DFT results

CdI2-type vanadous chloride by HSE06 -> calculated E<sub>g</sub> (direct) 4.33 eV
HgAs<sub>2</sub> (space group P-3m1, #164) by HSE06 -> calculated E<sub>g</sub> (direct) 1.31 eV, calculated band gap including spin-orbit coupling 0.27 eV, calculated min. direct gap (incl. SOC) 1.25 eV